Calculated properties

DFT (PBEsol) gives HfWGe2Si2 [P4mm] an elastic constant C33 of 303.6 GPa, an elastic constant C44 of 169.4 GPa, a Drude plasma energy (mean over directions) of 4.781 eV, a Drude plasma energy (in the basal plane) of 5.315 eV, a Drude plasma energy (along c) of 3.474 eV and a resistivity times mean free path, ρλ (mean over directions) of 15.67 10⁻¹⁶ Ω m².
DFT (PBEsol) predicts that CaHfCu4Al2 [P-6m2] has an elastic constant C33 of 104.8 GPa, an elastic constant C44 of 42.03 GPa, a Poisson's ratio (Hill average) of 0.260, a longitudinal speed of sound in a polycrystal of 4.750 km/s, a transverse speed of sound in a polycrystal of 2.707 km/s and an elastic Debye temperature of 354.4 K.
DFT (PBEsol) predicts that W3TiV2C6 [P3m1] has an elastic constant C33 of 529.0 GPa, an elastic constant C44 of 230.6 GPa, a Poisson's ratio (Hill average) of 0.270, a longitudinal speed of sound in a polycrystal of 7.327 km/s, a transverse speed of sound in a polycrystal of 4.110 km/s and an elastic Debye temperature of 638.6 K.
HISS gives ReIn [P6/mmm] an elastic constant C33 of 323.9 GPa, an elastic constant C44 of 54.86 GPa, a Poisson's ratio (Hill average) of 0.289, a longitudinal speed of sound in a polycrystal of 4.905 km/s, a transverse speed of sound in a polycrystal of 2.674 km/s and an elastic Debye temperature of 326.7 K.
DFT (PBEsol) predicts that Pt3Li2 [P-3m1] has an elastic constant C33 of 196.1 GPa, an elastic constant C44 of 25.01 GPa, a Drude plasma energy (mean over directions) of 7.224 eV, a Drude plasma energy (in the basal plane) of 8.817 eV, a Drude plasma energy (along c) of 1.047 eV and a resistivity times mean free path, ρλ (mean over directions) of 8.817 10⁻¹⁶ Ω m².
DFT (PBEsol) gives LaNiBi [P63/mmc] an elastic constant C33 of 88.30 GPa, an elastic constant C44 of 41.14 GPa, a Poisson's ratio (Hill average) of 0.363, a longitudinal speed of sound in a polycrystal of 3.474 km/s, a transverse speed of sound in a polycrystal of 1.610 km/s and an elastic Debye temperature of 186.9 K.
SOGGA11 gives Ti3Rh2Pt [P4/mmm] an elastic constant C33 of 270.4 GPa, an elastic constant C44 of 57.37 GPa, a Poisson's ratio (Hill average) of 0.376, a longitudinal speed of sound in a polycrystal of 5.082 km/s, a transverse speed of sound in a polycrystal of 2.263 km/s and an elastic Debye temperature of 305.9 K.
HSE06 hybrid DFT gives CaTi2Pt2 [I4/mmm] an elastic constant C33 of 168.6 GPa, an elastic constant C44 of 40.72 GPa, a Poisson's ratio (Hill average) of 0.338, a longitudinal speed of sound in a polycrystal of 4.599 km/s, a transverse speed of sound in a polycrystal of 2.277 km/s and an elastic Debye temperature of 280.4 K.
DFT (PBEsol) predicts that In3GaAlN5 [R3m] has an elastic constant C33 of 313.5 GPa, an elastic constant C44 of 54.68 GPa, a Poisson's ratio (Hill average) of 0.311, a Vickers hardness (empirical estimate) of 9.983 GPa, a longitudinal speed of sound in a polycrystal of 6.215 km/s and a transverse speed of sound in a polycrystal of 3.256 km/s.
DFT (PBEsol) gives LiTaSe3 [R3c] an elastic constant C33 of 94.89 GPa, an elastic constant C44 of 15.96 GPa, a Poisson's ratio (Hill average) of 0.315, a longitudinal speed of sound in a polycrystal of 3.503 km/s, a transverse speed of sound in a polycrystal of 1.822 km/s and an elastic Debye temperature of 218.9 K.
HISS predicts that MgHfZn [P4/nmm] has an elastic constant C33 of 91.88 GPa, an elastic constant C44 of 75.93 GPa, a Poisson's ratio (Hill average) of 0.201, a longitudinal speed of sound in a polycrystal of 4.274 km/s, a transverse speed of sound in a polycrystal of 2.614 km/s and an elastic Debye temperature of 319.0 K.
DFT (PBEsol) predicts that LaRu2As2 [I4/mmm] has an elastic constant C33 of 102.9 GPa, an elastic constant C44 of 64.03 GPa, a Poisson's ratio (Hill average) of 0.272, a longitudinal speed of sound in a polycrystal of 4.729 km/s, a transverse speed of sound in a polycrystal of 2.645 km/s and an elastic Debye temperature of 332.5 K.